Computed values

formula; space group; system; method; result
Zr6MnSi2; P31m; neutral V_Si, supercell of 27 atoms; r2SCAN+rVV10; mean density of states in a window of roughly ±0.4 eV centred on EF 1.013 states/eV per atom
CdSnO2; Pm; -; r2SCAN0; "computed maximum bandgap in the neighbourhood of the Fermi energy 1.816 eV; computed HOMO-LUMO gap 1.816 eV"